DFT results

GdV2O4 (Pnma) by r2SCAN meta-GGA → formation energy -2.9 eV atom⁻¹
Pr2CuSi2 (C2/m), (11-3)-oriented surface by r2SCAN meta-GGA → work function Φ 3.2 eV
LiNbO3-type zinc metastannate by Boltzmann equation in r2SCAN → off-diagonal share of the lattice thermal conductivity at 300 K from r2SCAN Boltzmann transport 5.23 %, r2SCAN anisotropy ratio (max/min) of the lattice thermal conductivity κL at 300 K 1.16, smallest principal value of the lattice thermal conductivity tensor at 300 K calculated with the r²SCAN functional 7.49 W/m·K, mode-averaged phonon linewidth normalized by frequency at 300 K with the r2SCAN meta-GGA 2.3 %, BTE-calculated mean phonon thermal conductivity κph at 300 K using the r²SCAN functional 7.88 W/m·K
Ba3Pb2(BO3)3Cl (C222_1) by HSE06 hybrid DFT → theoretical direct band gap 4.41 eV
Na4SnO4 (sodium orthostannate) (P-1), (110)-oriented surface by r2SCAN meta-GGA → γ_surf 0.6 J m⁻²
MgVO3 (Cmcm), temperature: 300, mass of: Mg, mass: 182.4 by Boltzmann equation in r2SCAN, with Mg's mass set to 182.4 (remark: without scattering by spins) → orientation-averaged phonon thermal conductivity at 300 K from the Boltzmann transport equation using r²SCAN and a modified mass for one element 9.09 W/m·K, lattice thermal conductivity along the most conductive direction at 300 K (BTE, r2SCAN, atomic mass of one element changed) 11.11 W/m·K, lattice thermal conductivity along the least conductive direction at 300 K (BTE, r2SCAN, one element's atomic mass modified) 6.63 W/m·K, lattice thermal conductivity anisotropy κ_max/κ_min at 300 K with one element's mass changed (BTE, r2SCAN) 1.68, mean phonon thermal conductivity of the isotopically pure crystal at 300 K from the Boltzmann transport equation in r2SCAN, with the mass of one element altered 9.34 W/m·K, κL along a at 300 K (BTE, r2SCAN, one element's mass modified) 9.54 W/m·K
InNbO3 (Fd-3m), (210)-oriented surface by r2SCAN meta-GGA → γ_surf 0.6 J m⁻²
Cu2ZnSiTe2Se2 (C2) by r2SCAN meta-GGA → lattice thermal conductivity along the most conductive direction at 300 K (BTE, r2SCAN) 6.06 W/m·K